Calculated properties

At the revPBE level, an ordered Ga0.75Al0.25P0.5As0.5(010) slab (Cm) (film thickness 3.9 Å) shows an ionization potential (IP) of 5.42 eV.
At the r2SCAN meta-GGA level, the Nb_W defect in ordered W0.5Mo0.5O3 (P4cc) (sublattice concentration 1/4) (remark: doubtful: the moment doesn't fit the electron count, so bands are partly filled on this k-mesh) shows a total spin magnetic moment of the cell of 0.556 Bohr magnetons and a maximum local spin moment of 0.071 Bohr magnetons.
At the PBE+D3(BJ) level, an ordered Zn0.5Hg0.5S0.5Se0.5(11-20) slab (P3m1) (film thickness 4.1 Å) shows an ionization potential (IP) of 5.98 eV.
According to PET-MAD-S 1.6 (machine-learned potential), a Nb3VC2N2(11-20) slab (P-6m2) (film thickness 9.1 Å) has a specific surface energy of 1.96 J/m^2.
At the HSE06@PBE level, ordered AlP0.5As0.5 (P3m1) shows a calculated E_gap of 2.39 eV.
According to r²SCAN+D4, a w-aluminum nitride(11-20) slab (film thickness 7.8 Å) has a specific surface energy of 2.73 J/m^2.
According to DFT (PBEsol), Ga7As2P2Sb3 (P1) (remark: doubtful: the gap is so narrow that the bands may be inverted) has an electron effective mass m* of 0.02 m_e.
At the DFT-LDA level, a VW(010) slab (Cmmm) (film thickness 6.6 Å) shows a WF of 5.08 eV.
At the HSE06@PBE level, the neutral V_Al defect in ordered Ga0.5Al0.5N (P3m1) (supercell of 36 atoms) shows a calculated maximum gap around the Fermi energy of 2.219 eV, a calculated occupied-unoccupied gap of 0.630 eV, a total spin magnetic moment of the cell of 3 Bohr magnetons and a maximum local spin moment of 0.236 Bohr magnetons.
According to vdW-DF-cx, the P_Te defect (site 2 of 3) in ordered GaTe0.75Se0.25 (P3m1) (sublattice concentration 1/12) (remark: doubtful) has a total spin magnetic moment of the cell of 0.490 Bohr magnetons and a maximum local spin moment of 0.059 Bohr magnetons.
At the DFT (PBE) level, Co substituting for Al (site 4 of 4) in InAl2N3 (Cm) (1 in 12) shows a calculated maximum gap around the Fermi energy of 0.659 eV and a calculated occupied-unoccupied gap of 0.126 eV.
At the DFT (PBEsol) level, the (10-10) surface of wurtzite CdTe (P63mc) (15.9 Å film) shows a specific surface energy of 0.24 J/m^2.
According to r²SCAN+SOC, the Hf_Ta defect in ordered TiTa0.5Nb0.5Ru2 (P4/mmm) (sublattice concentration 1/4) (remark: doubtful) has a D(E) averaged from about 0.4 eV below to about 0.4 eV above E_F of 0.650 states/eV per atom.
At the revPBE level, a NaBiO2(001) slab (C2/c) (film thickness 7.2 Å) shows a specific surface energy of 0.31 J/m^2.
According to HSE06@PBE, a (001) slab of moganite (silica) (film thickness 3.4 Å) has an ionization potential (IP) of 9.74 eV. In experiments on SiO2 (amorphous), the ionisation energy is 9.4 eV.
At the DFT (PBE) level, ordered Ga0.5Sc0.5AlBN3 (Cm) (remark: doubtful) shows a hole effective mass (harmonic mean over directions) of 1.468 m_e.